Calculated properties

Crystal; Symmetry; System; Theory; Peak τ-scaled power factor σS²/τ at 300 K [×10¹⁰ W/(m K² s)]; Peak τ-scaled power factor σS²/τ at 600 K [×10¹⁰ W/(m K² s)]; Peak τ-scaled power factor σS²/τ at 900 K [×10¹⁰ W/(m K² s)]
MgCd₄S₅; I4̄, tetragonal; p-type conduction; HSE06 + SOC; 17; 46; 71